Within ωB97M-V//r2SCAN+rVV10, the reaction tBuCOOH → O2CtBu* + H* (by O-H scission, opening one of the surface's Si-O bonds; tBuCOOH = pivalic acid) on amorphous SiO2 with 4.1 OH per 100 Å² of surface (simulation cell cross-section 1.45 nm²) (remark: r2SCAN+rVV10 missed its lab check on barriers; one patch of a glass that a learned potential made; the slab has a lower form) is found to have a ΔE‡ (from the adsorbed state) of 1.20 eV and a transition-state energy relative to the separated reactants of -0.10 eV.
Within HSE06-D3(BJ)//r2SCAN+rVV10 with a ωB97M-V cluster correction, the reaction Br* + H* → HBr(g) (recombinative desorption) at two bonded surface atoms (Si-Br and Si-H) on otherwise hydrogen-covered silicon (110) surface (periodic surface cell, 1.25 nm²) (remark: r2SCAN+rVV10 missed its lab check on barriers; the saddle may be that of another motion) is found to have an energy barrier of 3.02 eV, an Ea,rev (from adsorbed products) of -0.04 eV and an overall energy barrier including desorption (largest rise from any state to a later one) of 3.22 eV.